Compound	Space group	System	Method	Remark	Result
Ga2O3 in the amorphous phase	-	Ga atom (neighbours O at 1.83, 1.84 and 1.85 Å; H at 1.61 Å; nearest metal Ga at 2.91 Å; 1.61 Å from the defect) at an O vacancy holding one H (charge +1; as H on metal; the missing O was bonded to 3 Ga; nearest metals Ga at 1.7 Å, Ga at 1.9 Å, Ga at 2.1 Å, Ga at 3.3 Å and Ga at 3.4 Å)	LAK ΔSCF on r2SCAN geometries	not checked against measurements; a learned potential made the glass; without the cell's charged background, about 0.2 eV higher per unit of positive charge	Ga 2p core-level shift (CLS) from the mean Ga binding energy in the pristine film 0.07 eV
reaction Ru(acac)3* + H* → Ru(acac)2* + Hacac* on Ru/Si-terminated CsCl-type RuSi(110)	-	Hacac: acetylacetone (enol), acac: acetylacetonate	r2SCAN+rVV10//rev-vdW-DF2	this method puts whole depositions too far uphill	ΔE_rxn (species adsorbed separately) -1.32 eV
3C-SiC (F-43m) containing 3.0×10²¹ cm⁻³ of substitutional Te_C (6.25% of the C sublattice)	-	periodic array of neutral dopants, at the undoped r2SCAN lattice, no spin-orbit coupling	TASK on r2SCAN geometries	not checked against measurements; the mass is rough, as the band is strongly mixed	doped-to-undoped band velocity ratio at the Fermi surface, corrected for supercell band folding 1.01
cyclo-C(CH2CH3)(SiI3)CHCHCHCH_ads at the Ni/Si-terminated NiSi(111) surface	-	-	r2SCAN+rVV10//rev-vdW-DF2	the same calculation in rev-vdW-DF2 missed its lab check	adsorbate binding energy (negative = attractive) -2.14 eV; formation energy relative to CH4(g), SiH4(g), HI(g) and H2(g) 3.73 eV
4H-carborundum	P63mc	interstitial Ta atom (Ta_i), net spin 1 μB at charge +2 and 0 μB at charge +1	DFT-r2SCAN	such values missed their lab check	structural relaxation energy of the q = +2 state from the atomic positions of the q = +1 state 0.30 eV; Huang–Rhys factor on the q = +2 potential energy surface, starting from the q = +1 structure 6.8; ħω_eff, charge state q = +2, along the +2/+1 configuration coordinate 35 meV; structural relaxation energy of the q = +1 state from the atomic positions of the q = +2 state 0.30 eV; Huang–Rhys factor on the q = +1 potential energy surface, starting from the q = +2 structure 6.7; ħω_eff, charge state q = +1, along the +2/+1 configuration coordinate 36 meV
rutile SnO2	P42/mnm	N on O's site next to a vacancy of O, charge +2, spin 1/2, about C2v symmetry, nucleus: O with 3 Sn at 2.02 to 2.09 Å, 4.05 Å from the atom with the most spin, mean of 2 alike	r2SCAN on HSE06 geometries	-	¹⁷O nuclear quadrupole coupling e²Qq/h 6.87 MHz; net spin within the atom's Voronoi cell 0.001 electrons
unmodified ruthenium (0001)	-	ordered monolayer of the thiol C12H26S (R-SH → RS* + ½ H2, R = dodecyl), 3.97 molecules per nm², 1 per cell	rev-vdW-DF2	-	gauche defect count of the molecular tails 0 per cell; mean count of surface attachment bonds 3 per molecule; average S–Ru bond length (molecule–surface) 2.58 Å
amorphous indium zinc oxide with an atomic In:Zn ratio of 1:1	-	In atom (bonded to 5 O; 3.49 Å from the defect) at an O vacancy holding one H (charge +1; as H on metal; the missing O was bonded to 3 In and 1 Zn; nearest metals In at 2.0 Å, In at 2.3 Å, In at 2.5 Å, Zn at 2.6 Å and Zn at 2.6 Å)	LAK on r2SCAN geometries	such values missed their lab check, which had only other elements; a learned potential made the glass	QCC C_Q for In-115 -161 MHz
wurtzite-phase AlN in which 25% of the cations are replaced by magnesium and 25% by zirconium, with the substituents filling neighboring basal cation layers one by one	-	stress-free, Al24Mg12Zr12N48 cell	DFT (LDA)	the same calculation in r2SCAN+rVV10 missed its lab check	basal-plane high-frequency permittivity ε∞,11, 3 ∥ c 5.81; high-frequency relative permittivity ε∞ along c 5.77
gaseous WF2Cl2	-	name: dichlorodifluorotungsten	B2GP-PLYP-D3(BJ)//ωB97X-D3(BJ)	-	S–T gap E_singlet − E_triplet (without ZPVE) 0.17 eV
a-In–Ga–Zn–O with cation ratio In:Ga:Zn = 1:4:1	-	O atom (bonded to 1 In and 2 Ga; 3.24 Å from the defect) at an O vacancy (charge 0; the missing O was bonded to 1 In and 2 Ga; nearest metals Ga at 1.3 Å, Ga at 1.7 Å, In at 2.5 Å, Ga at 3.1 Å and Ga at 3.4 Å)	DFT-r2SCAN	not checked against measurements; a learned potential made the glass; with the core hole its sign may differ	initial-state oxygen 1s core-electron binding energy minus its mean value in the film without defects 0.10 eV; ΔEB(O 1s, initial state) with respect to the same site in the defect-free cell 0.11 eV
gas-phase protolysis MoOCl4 + HN(CH3)2 → MoO(N(CH3)2)Cl3 + HCl	-	-	ωB97M-V//ωB97X-D3(BJ)	this method missed its lab check on activation energies	ΔH‡ (298 K, singlet path, vs. separated reactants) 23.4 kJ mol⁻¹
LaScO3 (perovskite)	-	(001) film at +1% biaxial strain, space group P21/m, pseudocubic axes a ≤ b	DFT-PBEsol	the same calculation in PBEsol on the r2SCAN+rVV10 structure missed its lab check	optical relative permittivity parallel to a 5.12; ion-clamped dielectric constant along b 4.96; ε∞ (E ∥ c) 5.12
reaction Sc(N(CH3)2)2* → Sc(N(CH3)2)* + N(CH3)2* on Al/Sc-terminated Al3Sc(111)	-	-	RPBE//rev-vdW-DF2	-	energy barrier for the surface reaction from the adsorbed initial state 0.95 eV
surface step cyclo[CH(SiCl)CHCHCHCH]* → cyclo[CH(Si)CHCHCHCH]* + Cl* on the Si-terminated C54-TiSi2(111) surface	-	-	harmonic transition-state theory on RPBE//rev-vdW-DF2	-	log10 of the forward rate constant in s⁻¹ at 200 °C 0.4; log10 of the forward rate constant in s⁻¹ at 300 °C 2.2; log10 of the forward rate constant in s⁻¹ at 400 °C 3.4; log10(k_rev/s⁻¹) at 300 °C, per site at unit coverages 7.0
the reaction CH3OH* → CH3* + OH* on Al/Ni-terminated NiAl(110)	-	-	rev-vdW-DF2	not checked against measurements	ΔE_rxn (species adsorbed separately) -0.41 eV
isolated slab with 2 metal-atom layers built from bulk P21/c Hf0.5Zr0.5O2 in the (001) orientation	-	Hf and Zr in alternate planes, in-plane lattice relaxed, with areas as cut, bare	r2SCAN+rVV10	not checked against measurements; the film left that phase as it relaxed, and what it became depends on the search	lower principal in-plane strain from the bulk's lattice (positive if tensile) -10.41 %; higher principal in-plane strain from the bulk's lattice (positive if tensile) 7.68 %; energy gained by relaxing the in-plane lattice 877.8 meV per cation
Si(OH)F2-OSiH3 + 2 HF reaction (aqueous, Si-O cleavage, SiO2 cluster model)	-	3 further explicit waters, etchant at 1 mol/L, its parts already together, associative path	PBE0-D3(BJ)/SMD//B3LYP-D4	this method missed its lab check	Gibbs free energy of the reactant complex relative to the separated reactants at 25 °C 25.7 kJ mol⁻¹; ΔG of TS1 for Si-F bond formation at 25 °C with respect to the separate reactants 39.9 kJ mol⁻¹; Gibbs free energy at 25 °C of adduct intermediate Int1 referenced to the infinitely separated reactants 19.0 kJ mol⁻¹; ΔG‡ of TS2 (2 H transfers) measured from the separated reactants at 25 °C 33.0 kJ mol⁻¹; G(INT2, adduct) − G(separated reactants) at 25 °C 34.4 kJ mol⁻¹; Gibbs energy of the fourth transition state relative to the separated reactants (Si-F forms and H transfer, 25 °C) 38.9 kJ/mol
an isolated pair of neutral Sn and Sb atoms	-	lowest electronic state found, head-on collision, by centre-of-mass energy	scalar-relativistic Hartree-Fock	not checked against measurements	minimum internuclear distance at a collision energy of 1 eV 2.241 Å; minimum internuclear distance at a collision energy of 3 eV 2.076 Å; minimum internuclear distance at a collision energy of 10 eV 1.817 Å; minimum internuclear distance at a collision energy of 30 eV 1.549 Å; minimum internuclear distance at a collision energy of 100 eV 1.252 Å; minimum internuclear distance at a collision energy of 300 eV 1.002 Å
decomposition of adsorbed Hf(NH)Cl3 to adsorbed HfCl3 and adsorbed NH on Hf/N-terminated HfN(100)	-	-	RPBE//rev-vdW-DF2	only an estimate, as no saddle converged	energy barrier for the surface reaction from the adsorbed initial state 2.48 eV
gas-phase dissociative ionization e⁻ + TiCp(NH2)3 → TiCp(NH2)2 + NH2⁺ + 2 e⁻	-	-	PBE0-D3(BJ)//ωB97X-D3(BJ)	not checked against measurements	thermochemical threshold at 0 K 14.14 eV
the reaction Rh(acac)(cod)* + O* → Rh(cyclo[CH2CH2CHCHCH2CHCHCH])(acac)* + OH* on Rh(111)	-	acac: acetylacetonate, cod: 1,5-cyclooctadiene	RPBE//rev-vdW-DF2	this method puts whole depositions too far uphill	ΔE_rxn (species adsorbed separately) 0.53 eV
clean TiN(100)	-	reaction Mo(PhEt)2 → C16H19Mo* + H* (by C-H scission, on the surface's metal atoms; Mo(PhEt)2 = bis(ethylbenzene)molybdenum) at a full inhibitor layer of 3-hexyne (bound by hexyne → C6H9* + ½ H2; 2.8 per nm²), less one molecule per cell,, 1.78 nm² cell	rev-vdW-DF2//r2SCAN+rVV10	not checked against measurements; a structure isn't fully relaxed; an unconfirmed saddle	apparent barrier (transition state vs. separated reactants) 0.67 eV; ΔETS = ETS(with inhibitor) − ETS(without inhibitor), best site on each surface 0.48 eV
aqueous-phase oxidation of GeH2(SiH3)-SiH3 (a cluster representing SiGe) at the Ge-Si bond by the HO2⁻ ion	-	no further explicit waters, etchant at 1 mol/L, multistep oxidation	ωB97M-V/C-PCM//B3LYP-D4	this method missed its lab check; the change with temperature is unreliable; with so few waters the separated reactants lie too high, so the etchant seems too reactive; ωB97M-V's barriers for Ge and SiGe are far above those from measured etch rates	per-bond log10 TST rate (rate in s⁻¹) for 1 M etchant at T = 80 °C 7.2